Simulation summary

At the revPBE level, K2PdBr3Cl in Amm2 shows a K2PdCl4–K2PdBr4 mixing energy (P4/mmm endmembers as reference) of 0.578 meV atom⁻¹.